Calculated properties

* amorphous GaZnO_x (Ga/Zn = 2/1), O atom (bonded to 2 Ga and 1 Zn at 1.84 to 1.94 Å), sample 3, generated by quenching, no defect introduced: r2SCAN with semicore states (remark: such values missed their lab check; a learned potential made the glass) quadrupole coupling C_Q of ¹⁷O 6.16 MHz
* the transition state of the gas-phase ligand exchange Zr(N(CH3)2)4 + SiH2Cl2 → Zr(N(CH3)2)3Cl + SiH2ClN(CH3)2, singlet path, step 2 of 2: ωB97X-D3(BJ) Si-N distance (bond that the reaction forms) 1.88 Å, Si-N Mayer bond order (bond that the reaction forms) 0.71
* polar orthorhombic ZrO2 (space group Pca2_1) with 6.25% of the cations replaced by Y and 3.12% by W, zero stress, single Zr29Y2WO64 SQS, single domain, axis 1 ∥ long axis, axis 3 ∥ P (fluorite reference): LDA (remark: not checked against measurements) piezoelectric constant e33 -1.81 C/m², piezoelectric constant e31 -1.31 C/m², piezoelectric constant e32 -1.70 C/m², piezoelectric constant e15 -0.17 C/m², piezoelectric constant e24 0.79 C/m²
* monoclinic hafnium dioxide (P21/c), complex formed by a La-for-Hf substitution and a La-for-Hf substitution (La_Hf–La_Hf), charge -1, spin 1/2, about C1 symmetry, nucleus: O with 2 Hf at 2.15 to 2.16 Å and 1 La at 2.54 Å, with the most spin: PBEsol on HSE06 geometries (remark: this charge is never the stable one) isotropic ¹⁷O hyperfine coupling a -24.2 MHz, axial ¹⁷O hyperfine coupling b (A∥ = a + 2b) -85.2 MHz, quadrupole coupling eQVzz/h of ¹⁷O -9.24 MHz, net spin on the atom (in its Voronoi cell) 0.574 electrons
* *CH3OH → *CH3O + *H on CO*-precovered Ru(10-15), 8.9 CO* nm⁻², lateral cell area: 1.35 nm²: harmonic transition-state theory on RPBE//rev-vdW-DF2 (remark: the layer rearranges into a higher form than its reference, and a lower one may exist; the search may have missed a lower arrangement of the layer; any barrier to entering the layer is left out) log10 of the reaction probability per collision from the gas (300 °C, if the layer doesn't block it) -10.8
* diamond(100)-(2×1), with one H on each dimer atom, after replacing 4.0 H per nm² by F, A = 1.01 nm² per surface cell: HSE06//r2SCAN+rVV10 (remark: r2SCAN+rVV10 missed its lab check on level shifts) highest occupied level of the slab's upper half (relative to vacuum) -6.13 eV, lowest unoccupied level of the slab's upper half (relative to vacuum) -0.55 eV
* B3-type AlN with cation-site occupancies of 12.5% Ga and 12.5% Gd, zero stress, one Al36Ga6Gd6N48 special quasirandom structure (SQS): r2SCAN (remark: the same calculation in HSE06 missed its lab check; 4f levels left out) calculated band gap (counting any defect levels) 3.4 eV
* the reaction CH3OH* → CH3O* + H* on Rh(100): rev-vdW-DF2 O-H distance in the transition state (breaking bond) 1.33 Å, magnitude of the transition state's imaginary frequency (rigid slab) 1223 cm-1, net Bader charge on the adsorbate in the transition state -0.21 e, zero-point correction to the forward barrier -0.22 eV
* GaSb (F-43m) with Hg on 3.12% of the Ga sites (5.5×10²⁰ cm⁻³), periodic array of neutral dopants, at the undoped r2SCAN+rVV10 lattice, no spin-orbit coupling: r2SCAN (remark: the same calculation in HSE06 missed its lab check) rise of the absorption edge 0.410 eV, optical effective mass of the holes 0.322 m_e, unscreened plasma energy 1.53 eV
* the gas-phase protolysis Ta(N(CH3)2)5 + CH3CH(CH3)OH → Ta(CH3CH(CH3)O)(N(CH3)2)4 + HN(CH3)2: transition-state theory with Eckart tunneling on r2SCAN-D4//ωB97X-D3(BJ) (remark: the same calculation in ωB97M-V missed its lab check on rates; overstated, as the saddle lies below the reactants) log10 of the rate constant in cm³ molecule⁻¹ s⁻¹ (100 °C, high-pressure limit) -13.6, log10 of the rate constant in cm³ molecule⁻¹ s⁻¹ (200 °C, high-pressure limit) -14.3, log10 of the rate constant in cm³ molecule⁻¹ s⁻¹ (300 °C, high-pressure limit) -14.8, log10 of the rate constant in cm³ molecule⁻¹ s⁻¹ (400 °C, high-pressure limit) -15.0
* cubic yttrium(III) oxide, complex formed by an O vacancy defect and a Si-for-Y substitution (Vac_O–Si_Y), charge 0, spin 1/2, on the Y site with 6 O at a mean 2.28 Å, about C1 symmetry, nucleus: Y with 5 O at 2.21 to 2.32 Å, 3.22 Å from the atom with the most spin: r2SCAN on HSE06 geometries (remark: this charge is never the stable one) net spin on the atom (in its Voronoi cell) 0.068 electrons
* amorphous In-Ga-Zn-O (In:Ga:Zn = 1:2:1), O atom (bonded to 1 In, 2 Ga and 1 Zn; 3.63 Å from the defect) at interstitial H (charge +1; as a hydroxyl; nearest metals Ga at 2.5 Å, Ga at 2.5 Å, Zn at 2.9 Å, In at 3.0 Å and In at 4.0 Å): HSE06 on r2SCAN geometries (remark: such values missed their lab check; a learned potential made the glass; includes a lasting rearrangement of the glass) quadrupole coupling C_Q of ¹⁷O -3.19 MHz
* non-crystalline In2O3, In atom (bonded to 5 O; 3.48 Å from the defect) at an O vacancy with one H 2.8 Å away (charge -1; as H on metal; the missing O was bonded to 4 In; the metals nearest to the vacant site are In at 1.8 Å, In at 2.1 Å, In at 2.1 Å, In at 2.6 Å and In at 3.7 Å): HSE06 on r2SCAN geometries (remark: such values missed their lab check, which had only other elements; a learned potential made the glass; it may ionize in a larger cell; metals trap two of the electrons, and in HSE06 such forms are almost never as stable as charge +1) quadrupole coupling C_Q of ¹¹⁵In -239 MHz
* InAl7N8 (Cm), Ir-for-In substitution (Ir_In), chemically ordered alloy: DD-RSH-CAM (remark: spin-orbit coupling matters here, and is left out; less sure for a partly filled d or f shell) transition level above valence band (-1/-2) 4.82 eV, transition level below conduction band (-1/-2) 0.40 eV
* Zn/Ge co-substituted wurtzite GaN with cation-site fractions of 25% Zn and 25% Ge, zero stress, one Ga24Zn12Ge12N48 special quasirandom structure (SQS): HSE06 (remark: not checked against measurements) longitudinal sound speed along c at open circuit 7.90 km/s
* nickel (Ni) (Fm-3m), one phosphorus atom captured by a single vacancy, ferromagnetic phase, vacancy content at equilibrium, exposed to 1 bar of PH3 and 1 bar of H2, barring compound precipitation: RPBE (remark: not checked against measurements; beyond the dilute limit, so only a formal value) log10 of the solubility in P atoms per host atom (100 °C) 11.9, log10 of the solubility in P atoms per host atom (400 °C) 7.3, log10 of the solubility in P atoms per host atom (800 °C) 5.4
* gas-phase dissociation AsH(OiPr)2⁻ → As(OiPr)2⁻ + H: ωB97M-V//ωB97X-D3(BJ) (remark: not checked against measurements) dissociation energy at 0 K 1.93 eV
* MoCl5 adsorbed on H-terminated 4H-SiC(0001), with one H on each top Si atom, non-dissociative adsorption, θ = 1.02 nm⁻²: r2SCAN+rVV10 (remark: not checked against measurements; the gap nearly closes, so it's sensitive to the cell and method) adsorption energy (negative if bound) -0.37 eV
* amorphous InGaO_x (In/Ga = 1/5), O atom (of a hydroxyl; neighbours Ga at 1.87 Å (which has 4 O), Ga at 1.99 Å (5 O); H at 0.969 Å; 0.97 Å from the defect) at interstitial H (charge +1; as a hydroxyl; nearest metals Ga at 2.4 Å, Ga at 2.5 Å, Ga at 2.6 Å, Ga at 3.0 Å and Ga at 3.4 Å): LAK with a full core hole on r2SCAN geometries (remark: such values missed their lab check; a learned potential made the glass) shift of the onset of the O K-edge absorption (relative to the same atom without the defect) 1.38 eV, shift of the centroid of the O K-edge absorption (relative to the same atom without the defect) 0.62 eV
* regular O atom near the interface of SiO2 on Si0.5Ge0.5(001) strained to Si, 0.5 Å into the amorphous SiO2 from interface 2, total charge +1, reaction: H in a bond of the channel → H on the interface's O: HSE06 (remark: one path at one site in one model; more than one step, with one saddle converged; not checked against measurements) forward barrier 1.41 eV, reverse barrier 1.18 eV
* the reaction Al(CH3)3* → Al(CH3)2* + CH3* on Al-terminated NiAl(100): rev-vdW-DF2 (remark: this method puts whole depositions too far uphill) reaction energy (each species adsorbed separately) -0.74 eV
* otherwise unpassivated InAs(110) surface, reaction H2(g) + Cl* → H* + HCl(g) (exchange with a surface group; the molecule's H atom bonds to the surface group's Cl atom, and the rest of the molecule stays on the surface) at a surface In atom, neighbouring As site occupied by H, cell area 1.57 nm²: RPBE//r2SCAN+rVV10 (remark: not checked against measurements) adsorption energy before reaction (negative if bound) 0.03 eV, reaction energy (from the separated reactants to the separated products) 1.05 eV, reaction energy (from the separated reactants to the adsorbed products, before desorption) 0.99 eV, desorption energy of the gaseous product 0.06 eV
* vacant In site near the boundary between Al2O3 and In0.5Ga0.5As(110), 7.0 Å from interface 2 on the In0.5Ga0.5As side, lower In0.5Ga0.5As (110) abutting Al2O3, 4×As coordination: r2SCAN (remark: one site in one model; one charge is only metastable; the defect moves or rebonds away from this site; the same calculation in HSE06 missed its lab check) transition level above valence band of In0.5Ga0.5As (+3/+1) -0.17 eV, transition level above valence band of In0.5Ga0.5As (+2/+1) -0.46 eV, transition level above valence band of In0.5Ga0.5As (+1/0) 0.46 eV, transition level above valence band of In0.5Ga0.5As (+1/-2) 0.21 eV
* an intermediate of the gas-phase ligand exchange HfF4 + Al(N(CH3)2)3 → Hf(N(CH3)2)F3 + Al(N(CH3)2)2F, singlet, with both the old and the new bonds: ωB97X-D3(BJ) Hf-F distance (bond that the reaction breaks) 2.24 Å, Hf-F Mayer bond order (bond that the reaction breaks) 0.33, Al-N distance (bond that the reaction breaks) 1.88 Å, Al-N Mayer bond order (bond that the reaction breaks) 0.75, Hf-N distance (bond that the reaction forms) 2.36 Å, Hf-N Mayer bond order (bond that the reaction forms) 0.45
* solid SbBr3, molecular crystal, space group Pnma, 4 formula units per primitive cell: r2SCAN-D4//rev-vdW-DF2 (remark: the same calculation in rev-vdW-DF2 missed its lab check on differences between like compounds; melting and decomposition are ignored; the crystal's vibrations may need more k-points) log10 of the vapor pressure in Pa (25 °C) 2.4, log10 of the vapor pressure in Pa (50 °C) 3.3, log10 of the vapor pressure in Pa (100 °C) 4.7, log10 of the vapor pressure in Pa (150 °C) 5.8, sublimation temperature at a vapor pressure of 1 Torr 293 K
* polar orthorhombic Hf0.5Zr0.5O2 (space group Pca2_1) with 12.5% of the cations replaced by Y and 6.25% by Mo, zero stress, single Hf13Zr13Y4Mo2O64 SQS, single domain, axis 1 ∥ long axis, axis 3 ∥ P (fluorite reference): HSE06 (remark: not checked against measurements) piezoelectric constant d33 -3.0 pm/V, piezoelectric constant d31 -10.9 pm/V, piezoelectric constant d32 -1.5 pm/V, piezoelectric constant d15 -7.8 pm/V, piezoelectric constant d24 5.8 pm/V, piezoelectric constant d33,f of a clamped film (along c) -5.31 pm/V
* hydroxylated α-Al2O3(0001), with 15.3 bridging OH per nm², loss peak (mostly the O-H stretch of weakly hydrogen-bonded OH bonded to two Al) in the infrared difference spectrum (after less before, reacting groups only, field normal to the surface, 20 cm-1 line width) of the step O-MoCl4* + H2O → O-MoCl3(OH)* + HCl (earlier: MoCl5 binds at O-H and loses Cl as HCl), 1.4 nm² cell: r2SCAN+rVV10 (remark: not checked against measurements; the product may have lower forms) infrared intensity lost (per cell, as that of one line of the same height) 120 km/mol
* HfZrO4 (P21), Br on O's site, an ordered alloy, on the 2a site with 2 Zr + 1 Hf + 1 O neighbours at a mean 2.21 Å: r2SCAN (remark: this charge state isn't settled) distance from the Br atom to its nearest neighbour, Zr (charge -2) 2.51 Å, displacement of the Br atom from the lattice site (charge -2) 0.28 Å
* zinc-blende SiGe (F-43m), Hg on Si's site, an ordered alloy, charge +1, spin 3/2, about Td symmetry, nucleus: Si with 4 Ge at 2.40 Å, 6.8 Å from the atom with the most spin, mean of 12 alike, the higher in isotropic coupling's size of 2 such: HSE06 (remark: the ground state is unsure; probably depends on the cell's size; sensitive to the k-mesh) net spin on the atom (in its Voronoi cell) 0.001 electrons, net d spin on the atom (in its PAW sphere) 0.001 electrons
* cleavage of Si2Cl6* to 2 SiCl3* on Si-terminated NiSi2(111) at 5.2 CH2CHCH2 nm⁻² precoverage, lateral cell area: 1.15 nm²: RPBE//rev-vdW-DF2 (remark: the surface itself rearranges; the layer has a lower arrangement that the search missed; the barrier may be too high, as the path starts above the reactants' lowest state; the layer rearranges into a higher form than its reference, and a lower one may exist; the search may have missed a lower arrangement of the layer; the barrier may be too low, as DFT didn't follow the whole path; the reactant is unbound in this method, so this means little) activation barrier from the adsorbed reactant 8.47 eV
* gallium(III) nitride (GaN), Ru-for-Ga substitution (Ru_Ga), charge 0, spin 1/2, about Cs symmetry, nucleus: Ga with 4 N at 1.91 to 1.95 Å, 3.25 Å from the atom with the most spin, mean of 2 alike: PBEsol on HSE06 geometries quadrupole coupling eQVzz/h of ⁶⁹Ga -4.62 MHz, net spin on the atom (in its Voronoi cell) 0.017 electrons
* the reaction Al(N(CH3)2)(acac)* → Al(N(CH3)2)* + acac* on Al/Cu-terminated θ-CuAl2(101), acac: acetylacetonate: rev-vdW-DF2 (remark: DFT didn't follow the whole path) Al-O distance in the transition state (breaking bond) 2.64 Å, magnitude of the transition state's imaginary frequency (rigid slab) 35 cm-1, net Bader charge on the adsorbate in the transition state -1.17 e, zero-point correction to the forward barrier -0.02 eV